[CHGNet 0.3.0 (machine-learned potential)] tetragonal InGa2As3 (space group I-4m2), (001) biaxial strain, ε = -1.6%: E(ε) − E(0) = 0.975 meV atom⁻¹, mean in-plane stress (negative in compression) = -0.353 GPa
[MACE-MPA-0 (machine-learned potential)] rhombohedral HfSi2N4 (space group R3m), (11-20) biaxial strain, ε = -2%: E(ε) − E(0) = 7.053 meV atom⁻¹, mean in-plane stress (negative in compression) = -5.482 GPa
[MACE-MPA-0 (machine-learned potential)] RuNi3Si8 (space group Cmmm), -1% biaxial strain in the (001) plane: E(ε) − E(0) = 1.572 meV atom⁻¹, mean in-plane stress (negative in compression) = -1.867 GPa
[MACE-MPA-0 (machine-learned potential)] Cd5S2SeTe2 (space group R3m), +2% biaxial strain in the (0001) plane: E(ε) − E(0) = 5.606 meV atom⁻¹, mean in-plane stress (negative in compression) = 1.404 GPa
[CHGNet 0.3.0 (machine-learned potential)] beta-TaNO (space group P21/c), uniaxial strain ε = -3.6% along [001]: E(ε) − E(0) = 9.022 meV atom⁻¹, uniaxial stress (tension positive) = -6.692 GPa
[PET-MAD-S 1.6 (machine-learned potential)] monoclinic In3Al3PAs5 (space group Cm), ε = -4.5% along [001], all other strain components zero: E(ε) − E(0) = 19.23 meV atom⁻¹, uniaxial stress (tension positive) = -5.625 GPa
[SevenNet-0 (machine-learned potential)] monoclinic ordered Si2.5Ge0.5P4 (space group Pm), under biaxial strain of +3% in the (010) plane, other dimensions fixed: E(ε) − E(0) = 11.74 meV atom⁻¹, mean in-plane stress (negative in compression) = 2.720 GPa
[GFN1-xTB (tight binding)] monoclinic In7N2P3As2 (space group Cm), (010) biaxial strain, ε = -1.5%: E(ε) − E(0) = 3.002 meV atom⁻¹, mean in-plane stress (negative in compression) = -1.353 GPa
[PBEsol] thenardite (Na2SO4) (space group Fddd), +3% biaxial strain in the (001) plane, other dimensions held: E(ε) − E(0) = 5.881 meV atom⁻¹, mean in-plane stress (negative in compression) = 2.332 GPa
[Tersoff (force field)] zinc-blende Si0.5Ge0.5 (space group F-43m), uniaxial strain ε = +1% along [111]: E(ε) − E(0) = 1.082 meV atom⁻¹, uniaxial stress (tension positive) = 1.627 GPa
[PET-OMat-S (machine-learned potential)] MnP-type NiSi (space group Pnma), +2% biaxial strain in the (001) plane: E(ε) − E(0) = 6.856 meV atom⁻¹, mean in-plane stress (negative in compression) = 4.488 GPa
[rSCAN] rock-salt InSb (space group Fm-3m), +1.5% biaxial strain in the (001) plane (remark: doubtful): E(ε) − E(0) = 3.677 meV atom⁻¹
[PBEsol] monoclinic GeSi2O6 (space group C2), uniaxial strain ε = -1.6% along [001]: E(ε) − E(0) = 1.068 meV atom⁻¹, uniaxial stress (tension positive) = -1.509 GPa
[PET-OMAD-S (machine-learned potential)] monoclinic InGa6AlN8 (space group Cm), uniaxial strain ε = -3% along [100]: E(ε) − E(0) = 9.510 meV atom⁻¹, uniaxial stress (tension positive) = -8.561 GPa
[LDA] KNbCl6 (space group F-43m), +0.8% biaxial strain in the (001) plane: E(ε) − E(0) = 0.204 meV atom⁻¹, mean in-plane stress (negative in compression) = 0.141 GPa
[PET-OMat-S (machine-learned potential)] rhombohedral V2MnCoAs2 (space group R3m), (11-20) biaxial strain, ε = -1.5%: E(ε) − E(0) = 6.035 meV atom⁻¹, mean in-plane stress (negative in compression) = -4.744 GPa
[MACE-MPA-0 (machine-learned potential)] FeNiB (space group Amm2), +0.5% uniaxial strain along [001]: E(ε) − E(0) = 0.241 meV atom⁻¹, uniaxial stress (tension positive) = 1.731 GPa
[MACE-MPA-0 (machine-learned potential)] orthorhombic CoNi2Si6 (space group Immm), under biaxial strain of -1.5% in the (001) plane, other dimensions fixed: E(ε) − E(0) = 8.400 meV atom⁻¹, mean in-plane stress (negative in compression) = -7.152 GPa
[MACE-MPA-0 (machine-learned potential)] orthorhombic WCrGe2Si2 (space group Amm2), under biaxial strain of +2% in the (100) plane, other dimensions fixed: E(ε) − E(0) = 14.10 meV atom⁻¹, mean in-plane stress (negative in compression) = 7.527 GPa
[PET-MAD-S 1.6 (machine-learned potential)] tetragonal ordered Sn0.0625Ge0.0625Si0.875 (space group P-42m), ε = -4.5% along [100], all other strain components zero: E(ε) − E(0) = 17.90 meV atom⁻¹, uniaxial stress (tension positive) = -6.166 GPa
[SevenNet-l3i5 (machine-learned potential)] tetragonal Sr2HfRuO6 (space group P4/mmm), (110) biaxial strain, ε = +1.5%: E(ε) − E(0) = 6.462 meV atom⁻¹, mean in-plane stress (negative in compression) = 5.087 GPa
[SevenNet-l3i5 (machine-learned potential)] cubic MnPtNi6 (space group Fm-3m), uniaxial strain ε = +1.5% along [001]: E(ε) − E(0) = 0.963 meV atom⁻¹, uniaxial stress (tension positive) = 1.812 GPa
[rev-vdW-DF2] trigonal WMoSe3Te (space group P3m1), uniaxial strain ε = -1.5% along [1-100]: E(ε) − E(0) = 2.601 meV atom⁻¹, uniaxial stress (tension positive) = -2.509 GPa
[rigid-ion Morse (force field)] monoclinic MgZn5O6 (space group Cm), under biaxial strain of +1.6% in the (001) plane, other dimensions fixed: E(ε) − E(0) = 5.601 meV atom⁻¹, mean in-plane stress (negative in compression) = 4.629 GPa
[r2SCAN] rhombohedral LiScS2 (space group R-3m), under biaxial strain of -3% in the (0001) plane, other dimensions fixed: E(ε) − E(0) = 18.64 meV atom⁻¹, mean in-plane stress (negative in compression) = -5.919 GPa
[r2SCAN] monoclinic ordered Si2.5Ge0.5N4 (space group Cc), under biaxial strain of +2% in the (001) plane, other dimensions fixed (remark: doubtful): E(ε) − E(0) = 13.79 meV atom⁻¹
[optB88-vdW] InGaAsSb (space group P3m1), +1.5% shear strain between [0001] and [1-100]: E(ε) − E(0) = 0.413 meV atom⁻¹, τ = 0.301 GPa
[MACE-MPA-0 (machine-learned potential)] monoclinic Na3WN3 (space group Cc), (010) biaxial strain, ε = +1%: E(ε) − E(0) = -0.527 meV atom⁻¹, mean in-plane stress (negative in compression) = -0.330 GPa
[PET-OMAD-S (machine-learned potential)] In2NAs (space group P3m1), -0.5% biaxial strain in the (10-10) plane: E(ε) − E(0) = 0.424 meV atom⁻¹, mean in-plane stress (negative in compression) = -0.611 GPa
[PET-OMat-S (machine-learned potential)] orthorhombic Co3Pd (space group Imm2), (010) biaxial strain, ε = -2.4%: E(ε) − E(0) = 16.41 meV atom⁻¹, mean in-plane stress (negative in compression) = -9.083 GPa
[GFN1-xTB (tight binding)] Si2GeSn (space group P3m1), -2.25% uniaxial strain along [1-100]: E(ε) − E(0) = 3.543 meV atom⁻¹, uniaxial stress (tension positive) = -1.972 GPa
[PBE+D3(BJ)] rock-salt ZnO (space group Fm-3m), +4.5% shear deformation between [110] and [001]: E(ε) − E(0) = 5.190 meV atom⁻¹, τ = 3.751 GPa